First-principles data

## Ga3AlP4 (gallium aluminum phosphide) (No. 215), interstitial K atom (K_i), an ordered alloy
DD-RSH-CAM results
remark: this charge state isn't settled
nearest-neighbour K–P distance, charge state -1: 2.73 angstrom